Calculated properties

amorphous InGaZnO4 of low density (4.75 g/cm³), O atom (bonded to 3 In; 3.19 Å from the defect) at interstitial H (charge -1; as H on metal; nearest metals Zn at 1.7 Å, In at 2.2 Å, In at 2.2 Å, Ga at 2.9 Å and In at 3.3 Å); LAK on r²SCAN geometries (remark: such values missed their lab check; a learned potential made the glass; usually not the lowest form at this charge; includes a lasting rearrangement of the glass); ¹⁷O quadrupole coupling C_Q (eQV_zz/h) 3.69 MHz